When Re at the Σ17 (530)[001] symmetric tilt grain boundary in bcc Mo (one solute atom per 0.87 nm²) is calculated with RPBE (remark: only its sign in r2SCAN was checked against measurements), the solute-induced change in the work of separation per solute atom in the Rice-Wang model, solute staying where cleavage leaves it (negative = embrittling) is 0.46 eV.
When O at the Σ13 (510)[001] symmetric tilt grain boundary in fcc Cu (one solute atom per 0.98 nm²) is calculated with RPBE (remark: only its sign in r2SCAN was checked against measurements), the solute-induced change in the work of separation per solute atom in the Rice-Wang model, lowest-energy site on either fracture surface (negative = embrittling) is -0.94 eV.